According to LAK on r2SCAN geometries, an O atom (bonded to 1 In and 2 Ga at 1.82 to 2.10 Å) in InGaZnO4 in a low-density amorphous state at 5.53 g/cm³ (non-defective cell, melt-quench realization 8) (remark: such values missed their lab check; a learned potential made the glass) has a ¹⁷O quadrupole coupling constant (C_Q) of 5.11 MHz.
At the r2SCAN+rVV10 level, a surface O atom (bonded to H and Si, and to Zr of the adsorbate; 0.2 Å above the adsorbate-free surface's top heavy atom) beside intact adsorbed ZrBr4 on (101) face of alpha-cristobalite SiO2 carrying 4.9 hydroxyls per square nanometre as single silanols (adsorbate coverage of 0.61 per nm²) shows a r(O-H) of 0.97 Å, a r(O-Si) of 1.66 Å and a surface–adsorbate O–Zr bond length of 2.33 Å.
According to r2SCAN+rVV10, a full inhibitor layer of butylphosphonic acid (bound by BuPO3H2 → PC4H10O3* + ½ H2) on bare Mo(110) (1.54 nm² cell, 5.9 molecules per nm²) has a workfunction of 2.53 eV.
According to r2SCAN+rVV10//rev-vdW-DF2, the reaction tmm* → CH2C(CH)CH2* + H* on Ru(10-15) (tmm: trimethylenemethane) (remark: not checked against measurements) has a reaction energy at infinite separation of the adsorbed species of -0.43 eV.
According to PBEsol on HSE06 geometries, the divacancy (V_Si–V_Si) in Si (charge -1, spin 1/2, about Cs symmetry, nucleus: Si with 3 Si at 2.37 to 2.44 Å, 4.36 Å from the atom with the most spin, mean of 2 alike) (remark: the ground state is unsure; may not be the lowest state of this charge; another electronic state than HSE06's; may be spin-contaminated; not the lowest state that a search found) has a net unpaired spin inside the atomic Voronoi polyhedron of 0.094 electrons.
According to r2SCAN+rVV10, the reaction O-H* + HfCp(NMe2)3 → O-Hf(C5H5)(NMe2)2* + HNMe2 (HfCp(NMe2)3 = (cyclopentadienyl)tris(dimethylamido)hafnium) at a full inhibitor layer of aniline (bound by aniline + OH* → C6H6N* + H2O; 4.2 per nm²) on amorphous HfO2 with 6.7×10¹⁴ OH/cm² (in-plane cell area 1.19 nm²) (remark: not checked against measurements; a spectator ligand has slipped on or left its metal; a surface atom is drawn up, over an unknown barrier; one patch of a glass that a learned potential made) has a reaction energy to the adsorbed products, relative to the separated reactants of 0.95 eV.
At the transition-state theory on HSE06-D3(BJ)//r2SCAN+rVV10 level, the reaction WF6 → WF5* + F* at a full inhibitor layer of bis(dimethylamino)dimethylsilane (bound by SiMe2(NMe2)2 + H* → SiC4H12N* + C2H7N; 1.8 per nm²) on amorphous Al2O3 with 7.2×10¹⁴ OH/cm² (at a gas pressure of 10 Pa, in a 1.11 nm² simulation cell) (remark: not checked against measurements; from a constrained structure, not a true saddle; one patch of a glass that a learned potential made; other bonds change too; the slab has a lower form; the top may be a constrained point on the way into the layer; with estimated vibrations) shows an activation energy of the reaction from the adsorbed state, from the local Arrhenius slope at 400 °C of 0.28 eV, a log10(k/s⁻¹) from the adsorbed state at 400 °C of 9.7 and a log10 of the reactive uptake coefficient at 400 °C of -3.8.